DFT results

Compound	Space group	System	Functional	Remark	Result	measured
SiC	P3m1	-2% uniaxial strain along [1-100]	HSE06+BSE	-	reflectance at 589 nm 21.01 %; refractive index at 589 nm 2.692	unstrained SiC (phase not stated): refractive index = 2.55
Fe7Ni2	P-3m1	-	rVV10	-	elastic constant C13 94.14 GPa; elastic constant C33 329.7 GPa; elastic constant C44 60.66 GPa; largest spin moment on one atom 2.701 μB; magnetocrystalline anisotropy (positive for an easy axis) -0.015 meV/atom; magnetocrystalline anisotropy per volume (positive for an easy axis) -0.211 MJ/m³	-
Ir2Sb2VY	Pmn2_1	-	mBEEF	doubtful: it includes the strain energy of another functional's geometry	formation energy -0.8 eV per atom	-
Al2LiO6Ta	R-3	-	hybrid DFT (HSE06)	-	mean electron effective mass 1.55 electron masses	-